{"formula": "freestanding (100)-oriented brookite (Pbca) TiO2 film 6 cation layers thick", "case": "indexed on a 9.2 × 5.4 × 5.1 Å cell, with 1 × (O added as a peroxide) on each face per 28 Å² cell", "xc": "PBEsol on r2SCAN+rVV10 geometries", "remark": "not checked against measurements; these methods wrongly put other TiO2 phases below rutile", "ΔE vs. bulk rutile (P42/mnm) + free O2 at 0 K [meV per cation]": 296.2, "bulk transformation energy from rutile (P42/mnm) to the polymorph from which the slab was cut [meV per cation]": -41.9}